Calculated properties

Task: estimate the rev-vdW-DF2 result for the band of the Si-H stretch of SiH bonded to four Si (one mode per cell) at the reacting site after the step PH3(g) → PH2* + H* (at an adatom and the nearest rest atom (bare Si and bare Si)) on clean Si(111)-2×2 with adatoms (simulation cell of 1.5 nm²) (remark: the product may have lower forms).
Answer: harmonic vibrational frequency 2049 cm^-1